formula & space group & system & method & remark & result \\
\hline
intermetallic NbPtCu$_{4}$ & F$\bar{4}$3m, #216 & neutral Pt monovacancy, relative to the pure elements, supercell of 24 atoms & rSCAN & doubtful: it includes the strain energy of another functional's geometry & E$_{f}$ 3.63 eV \\
Zr$_{3}$NiLiCuAl$_{3}$ & P$\bar{6}$2c, #190 & - & MACE-MPA-0 (machine-learned potential) & - & isotropic shear modulus μ (Hill approximation) 50.46 GPa; Hill Young's modulus E$_{H}$ 131.2 GPa; maximum phonon frequency at Γ (simulation cell) 424.7 cm^-1; energy relative to the composition-weighted average of Zr$_{3}$NiCu$_{2}$Al$_{3}$ and Zr$_{3}$NiLi$_{2}$Al$_{3}$ in their P$\bar{6}$2m forms 5.230 meV/atom; Poisson's ratio (Voigt–Reuss–Hill average) 0.300; longitudinal acoustic velocity (polycrystalline average) 5.725 km/s \\